Simulation summary

B14 C3 Mo2 Sc5 Ti3 (space group P3m1) | r²SCAN | ρ$_{calc}$ 4.75 g/cm³ | energy above the lowest-energy combination of other phases 78 meV atom⁻¹ | E$_{coh}$ per atom 6.57 eV per atom | DOS at the Fermi level 0.27 per eV per atom
Imma Zn2SnO4(001) [spinel (100)] on Fm-3m LaP(100) | r²SCAN+rVV10 with HSE06 band edges | valence band discontinuity ΔE$_{v}$ (positive if higher in Zn$_{2}$SnO$_{4}$) -2.84 eV | conduction band discontinuity ΔE$_{c}$ (positive if higher in Zn$_{2}$SnO$_{4}$) -0.0999 eV
Fm-3m BaF2(111) on Fm-3m PbSe(111) | r²SCAN+rVV10 | W$_{sep}$ 0.318 J m⁻² | smallest cross-interface atomic separation 3.09 Å | interface dipole -0.238 eV
N1 Ta3 (space group I4/mmm) | r²SCAN | bulk modulus 257 GPa
RbTmO$_{2}$(0001) grown on CoAl$_{2}$O$_{4}$(111) | r²SCAN+rVV10 | W$_{sep}$ 0.291 J m⁻² | smallest cross-interface atomic separation 2.90 Å | interface dipole -3.13 eV
two-layer As$_{2}$S$_{3}$ (bulk space group 2) | r²SCAN+rVV10 | work of separation W$_{sep}$ 0.257 J m⁻² | interlayer shear force constant per unit area 8.76 GPa/nm | interlayer gap d$_{gap}$ (nucleus to nucleus) 2.41 Å
Sr$_{4}$P$_{2}$O(101) grown on Nb$_{2}$O$_{5}$(100) | r²SCAN+rVV10 | W$_{sep}$ 1.54 J m⁻² | smallest cross-interface atomic separation 1.93 Å | interface dipole -2.32 eV
Ag(111) contact to TiO$_{2}$(100) (P4$_{2}$/mnm) | r²SCAN+rVV10 with HSE06 band edges (remark: this method failed a lab check: a barrier's change between two metals on one substrate) | Φ$_{Bn}$ 0.465 eV | Φ$_{Bp}$ 2.91 eV [measured: Ag on TiO2: Schottky barrier for electrons 0.9 eV (approximate, after annealing in air at 250 C for 1 h, I-V)]
hexagonal MoS$_{2}$(0001)/AlPO$_{4}$(0001) junction | r²SCAN+rVV10 with HSE06 band edges | valence band discontinuity ΔE$_{v}$ (positive if higher in MoS$_{2}$) 2.62 eV | conduction band discontinuity ΔE$_{c}$ (positive if higher in MoS$_{2}$) -3.77 eV
Au(111) contact to AlGaN$_{2}$(100) [wurtzite (11-20)], coincidence cell 3 | r²SCAN+rVV10 with HSE06 band edges (remark: this method failed a lab check: a barrier's change between two metals on one substrate) | Φ$_{Bn}$ 2.17 eV | Φ$_{Bp}$ 2.22 eV
Rh(001) on AlF3(01−12) (rhombohedral trifluoride structure) | r²SCAN+rVV10 with HSE06 band edges | Φ$_{Bn}$ 2.45 eV
Au(110) contact to rhombohedral Al$_{2}$O$_{3}$(0001), coincidence cell 3 | r²SCAN+rVV10 with HSE06 band edges (remark: this method failed a lab check: a barrier's change between two metals on one substrate) | Φ$_{Bn}$ 5.37 eV | Φ$_{Bp}$ 2.82 eV [measured: Au on Al2O3 (amorphous): Schottky barrier for electrons 4.1 eV (ALD film on (100) Si, not crystallized, internal photoemission)]
Fe(110) grown on Ge$_{3}$N$_{4}$(10-10) | r²SCAN+rVV10 (remark: this method failed a lab check: work of separation) | W$_{sep}$ 2.83 J m⁻²
La$_{2}$Hf$_{2}$O$_{7}$(110)/rhombohedral LaAlO$_{3}$(10-14) junction | r²SCAN+rVV10 with HSE06 band edges | valence band discontinuity ΔE$_{v}$ (positive if higher in La$_{2}$Hf$_{2}$O$_{7}$) 0.120 eV | conduction band discontinuity ΔE$_{c}$ (positive if higher in La$_{2}$Hf$_{2}$O$_{7}$) 0.781 eV
BaSnO$_{3}$(100) grown on AlNbO$_{4}$(001) | r²SCAN+rVV10 | W$_{sep}$ 1.27 J m⁻² | smallest cross-interface atomic separation 1.96 Å | interface dipole -0.444 eV
Cu2 Mg7 S8 (space group P-3m1), partner: Ag(001) | r²SCAN+rVV10 | DFT (r2SCAN+rVV10) work of adhesion to the silver (001) surface 1.52 J m⁻²
Mg2HfN2 (space group P-3m1) | vdW-DF-cx | energy released on reaction with solid magnesium 0.00 eV per Mg atom
Si/Si0.53125Ge0.4375Sn0.03125 on Si0.75Ge0.25(001) | HSE06 + SOC | conduction band discontinuity ΔE$_{c}$ (positive if higher in Si$_{0.53125}$Ge$_{0.4375}$Sn$_{0.03125}$) 0.304 eV | valence band discontinuity ΔE$_{v}$ (positive if higher in Si) -0.452 eV | calculated E$_{g}$(Si) 0.961 eV | calculated E$_{g}$(Si$_{0.53125}$Ge$_{0.4375}$Sn$_{0.03125}$) 0.813 eV
hexagonal MoS$_{2}$(0001)/InP(111)B junction | r²SCAN+rVV10 with HSE06 band edges | valence band discontinuity ΔE$_{v}$ (positive if higher in MoS$_{2}$) 0.580 eV | conduction band discontinuity ΔE$_{c}$ (positive if higher in MoS$_{2}$) 0.644 eV
hexagonal La(0001) grown on rhombohedral Ga$_{2}$O$_{3}$(0001) | r²SCAN+rVV10 | smallest cross-interface atomic separation 2.43 Å | interface dipole -0.285 eV
Cu(111) contact to LiTaO$_{3}$(11-20) | r²SCAN+rVV10 with HSE06 band edges (remark: this method failed a lab check: a barrier's change between two metals on one substrate) | Φ$_{Bn}$ 1.07 eV | Φ$_{Bp}$ 4.18 eV
MoSi$_{2}$(110) contact to AlSb(111)B, coincidence cell 3 | r²SCAN+rVV10 with HSE06 band edges (remark: this method failed a lab check: a barrier's change between two metals on one substrate) | Φ$_{Bn}$ 0.785 eV | Φ$_{Bp}$ 0.769 eV
V(110) on Al2O3(01−12) (corundum structure) | r²SCAN+rVV10 with HSE06 band edges | Φ$_{Bn}$ 3.52 eV
B6 Ta1 W2 (space group R-3m), (10-17) surface plane | r²SCAN | specific surface energy 1.94 J m⁻²